DFT results

With PBEsol, we obtain for InCr₄NiSe₈ (indium chromium nickel selenide) (space group F-43m, #216) (+2.25% [001] uniaxial strain) (remark: doubtful) a net magnetization of 0.8 μB per atom.
With r2SCAN+D3(BJ), we obtain for C2H6Cu (space group P21/c) an average DOS within approximately ±0.4 eV of the Fermi level of 0.084 states/eV per atom.
With PET-MAD-S 1.6 (machine-learned potential), we obtain for YPd2Pb2 (space group I4/mmm) (remark: doubtful: it relaxed to a cell whose proportions differ from the given one's by over 8%) an atomic volume of 23 Å3/atom.
Calculations on La2TaNbN4O2 (space group Pm) (on the lattice of Y2TaNbN4O2) with HSE06 yield a calculated energy gap of 3.1 eV.
With PBEsol, we obtain for Ti5ZnGa2 (space group I4/mmm) a formation energy from the elements of -0.3 eV atom⁻¹.
Calculations on the Ta-Ir-Cu compound TaIrCu₄ (space group F-43m, #216) with LDA (remark: without LO-TO splitting) yield a highest phonon wavenumber at q = 0 (without LO–TO splitting) of 429 cm⁻¹.
With MS1, we obtain for CaLu₂O₄ (calcium lutetium oxide) (space group Fd-3m, #227) an electron effective mass m* of 0.40 mₑ.
With HSE06, we obtain for Ti2N2Se (space group P-3m1) a formation energy from the elements of -1.4 eV atom⁻¹.